Calculated properties

At the rev-vdW-DF2 level, adsorbed SiH$_3$SiHSiH$_3$ on CoSi(100) (mixed Co/Si termination, PF$_3$ precoverage 4.3 nm⁻²) (surface cell area 1.17 nm²) (remark: an adsorbate has partly split) shows a shortest interfacial Si–Co bond, adsorbate Si to surface Co of 2.20 angstrom, a minimum Si-Si bond length between adsorbate and surface of 2.54 angstrom, a shortest interfacial H–Si bond, adsorbate H to surface Si of 1.67 angstrom, a longest Si-H bond length in the adsorbate of 1.75 angstrom and a longest intra-adsorbate Si-Si bond length of 2.91 angstrom.